Computed values

* AlIn₂O₆Sc (#8): MACE-MPA-0 (machine-learned potential) (remark: doubtful: this method may have relaxed the cell to another structure than the given one) cell volume per atom 13.0 Å³/atom
* delta′-NbN (P63/mmc): LDA (remark: doubtful: it includes the strain energy of another functional's geometry) enthalpy of formation -1.76 eV per atom [experiment: NbN (phase not stated): formation enthalpy -56.2 kcal/mol (298 K)]